Simulation summary

AlSiS3 (space group P-31m), fixed InSiS3 cell by LDA → calculated Eg (direct) 2.008 eV
Pb4MgSe5 (space group R-3m) by rVV10 → calculated Eg (direct) 0.342 eV